Computed values

Task: estimate the B3PW91 result for BiPTe₂IBr [Pm, no. 6] (remark: doubtful: it includes the strain energy of another functional's geometry).
Answer: energy of mixing from BiPTe2I2 and BiPTe2Br2 in the Pm structure 6.353 meV/atom